crystal, case, method, remark, C_Q (e²qQ/h) of ¹¹⁵In [MHz]
"InGaZnO4 (amorphous, low density, 5.53 g/cm³)", "In atom (bonded to 5 O at 2.07 to 2.28 Å), quenched sample no. 8, free of defects", r²SCAN with semicore states, "such values missed their lab check, which had only other elements; a learned potential made the glass", -271